Li-P co-doped wurtzite AlN with 4.17% Li and 4.17% P on the cation sites, stress-free, one quasi-random Al44Li2P2N48 cell, single domain | DFT-HSE06 (remark: not checked against measurements) | elastic modulus C11 385 GPa | elastic modulus C12 134 GPa | elastic modulus C13 105 GPa | elastic modulus C33 359 GPa | elastic modulus C44 118 GPa